DFT results

formula & symmetry & case & method & remark & result \\
\hline
aluminum arsenide (AlAs) & F$\bar{4}$3m, #216 & As primary knock-on atom (PKA), PKA coordinated by 4 Al, 144-atom supercell, 0 K, recoil direction [0.17 -1 0.01], 48° from the direction to a bonded neighbor, impact parameter 1.6 Å with the Al atom 4.4 Å ahead, single trajectory, PKA energy 17.2 eV & PBEsol on r²SCAN geometries & not checked against measurements & energy stored in the relaxed damage 6.72 eV \\
F⁻-induced rupture of the Si–Si bond in the model silicon cluster SiH(SiH$_{3}$)(OH)-SiH$_{3}$ in water with NH$_{4}$⁺ present & - & 3 more waters included explicitly, 1 mol dm⁻³ etchant with its components already associated, proceeds associatively & r²SCAN-D4/SMD//B3LYP-D4 & this method missed its lab check & Gibbs energy of the reactant complex relative to the separated reactants (25 °C) 11.2 kJ/mol; Gibbs energy of the first transition state relative to the separated reactants (Si-F forms, 25 °C) 40.1 kJ/mol; Gibbs energy of the first intermediate relative to the separated reactants (adduct, 25 °C) 31.6 kJ/mol; Gibbs energy of the second transition state relative to the separated reactants (Si-Si breaks, 25 °C) 63.9 kJ/mol; Gibbs energy of the second intermediate relative to the separated reactants (with the bond broken and a new group on the center, 25 °C) 52.2 kJ/mol; Gibbs energy of the third transition state relative to the separated reactants (H transfer, 25 °C) 43.7 kJ/mol \\
the reaction CH3CH2I* → CH3CHI* + H* on Mo(110) precovered with 2.3 (EtCp) per nm² & - & 1.75 nm² cell & harmonic transition-state theory on RPBE//rev-vdW-DF2 & may be too fast, as any rise to the separated fragments isn't counted; a reactant or product has no intact minimum; further bonds break past the saddle; the reactant is unbound in this method, so this means little & log10 of the forward rate constant in s⁻¹ (200 °C) -3.3; log10 of the forward rate constant in s⁻¹ (300 °C) -0.6; log10 of the forward rate constant in s⁻¹ (400 °C) 1.3 \\
Ni3Si & Pm-3m & Ag migration by the vacancy mechanism, on Ni's site, paired with a vacancy of Ni & optB86b-vdW on r²SCAN geometries & not checked against measurements; an upper bound; activation energies built on it missed their lab check & migration barrier (in all three dimensions) 1.14 eV; top of the highest hop in which the guest moves (above the lowest guest-vacancy pair) 0.43 eV \\
rutile tin dioxide & P4$_{2}$/mnm, #136 & substitutional mercury on the tin site, charge +1, spin 1/2, about C2h symmetry, nucleus: O with 2 Sn at 2.03 to 2.04 Å and 1 Hg at 2.21 Å, with the most spin, mean of 2 alike & HSE06 & - & isotropic ¹⁷O hyperfine coupling a -58.4 MHz; axial ¹⁷O hyperfine coupling b (A∥ = a + 2b) -49.7 MHz; quadrupole coupling eQVzz/h of ¹⁷O 8.90 MHz; field-gradient asymmetry η 0.48; net spin on the atom (in its Voronoi cell) 0.304 electrons; net s spin on the atom (in its PAW sphere) 0.009 electrons \\
Sn-substituted anatase TiO$_{2}$ (I41/amd) ([Sn] = 1.8×10²¹ cm⁻³, 6.25% of Ti sites) & - & neutral dopants arranged periodically, fixed undoped r2SCAN cell, without spin-orbit interaction & LAK on r²SCAN geometries & not checked against measurements & dopant scattering potential for electrons (rms matrix element times cell volume, between states 0.66 Å⁻¹ apart and 0.12 eV from the band edge) 54 eV Å³ \\
Ir(C2H4) adsorbed on Ir(111) precovered with 5.8 N per nm² & - & 1.03 nm² cell & r²SCAN+rVV10//rev-vdW-DF2 & the same calculation in rev-vdW-DF2 missed its lab check on clean surfaces & formation energy (against Ir(s), CH4(g) and H2(g)) 2.75 eV; change in adsorption energy from the clean surface (positive if weaker) 0.55 eV \\
amorphous In-Ga-Zn-O (In:Ga:Zn = 2:3:1) & - & O atom (bonded to 1 In, 2 Ga and 1 Zn; 3.27 Å from the defect) at interstitial H (charge -1; as a hydroxyl; nearest metals Zn at 2.2 Å, In at 2.4 Å, In at 2.6 Å, In at 2.8 Å and Ga at 3.3 Å) & r2SCAN & such values missed their lab check; a learned potential made the glass; metals trap two of the electrons, and in HSE06 such forms are almost never as stable as charge +1 & quadrupole coupling C_Q of ¹⁷O 4.20 MHz; field-gradient asymmetry η 0.46 \\
GaF$_{3}$(01$\bar{1}$2) slab at its fivefold-coordinated site & - & ligand transfer F* + B(CH3)3 → CH3* + BF(CH3)2, which hands CH3 to a top Ga atom (originally bonded to 5 F), 2.01 nm^2 surface supercell & r²SCAN+rVV10 & - & zero-point correction to the activation barrier (from the adsorbed state) -0.03 eV; zero-point correction to the transition-state energy (relative to the separated reactants) 0.00 eV; zero-point correction to the adsorption energy before reaction 0.03 eV; zero-point correction to the reaction energy (from the separated reactants to the separated products) 0.01 eV \\
amorphous In-Ga-Zn-O (In:Ga:Zn = 2:1:2) & - & O atom (bonded to 3 In and 1 Ga at 1.85 to 2.44 Å), quenched structure 7, no defects & LAK on r²SCAN geometries & such values missed their lab check; a learned potential made the glass & quadrupole coupling C_Q of ¹⁷O 3.52 MHz \\
hydroxylated anatase TiO$_{2}$(001), OH_t density = 4.7 nm⁻² (t = terminal) & - & reaction OH* + EtOH → OEt* + H2O (surface group's replacement), periodic surface cell, 1.28 nm² & rev-vdW-DF2//r²SCAN+rVV10 & not checked against measurements & activation barrier (from the adsorbed state) 0.53 eV; transition-state energy (relative to the separated reactants) -0.28 eV; reverse barrier (from the adsorbed products) 0.15 eV; overall barrier (largest rise from any state to a later one, desorption included) 0.58 eV \\
germanium dangling bond with two Si back-bonds and one Ge back-bond near the SiO$_{2}$/Si$_{0.75}$Ge$_{0.25}$(001) interface, Si$_{0.75}$Ge$_{0.25}$ relaxed & - & 0.9 Å into the Si0.75Ge0.25 from interface 1, total charge 0, reaction: Ge• + NH3 → Ge-NH2 + H & r²SCAN+rVV10 & one path at one site in one model; the bonds that change differ from those named; the released atom ends up bonded, not free; not checked against measurements & energy of the transition state relative to the neutral dangling bond alone and NH3 in the gas 0.72 eV; energy of the final state relative to the neutral dangling bond alone and NH3 in the gas 0.68 eV \\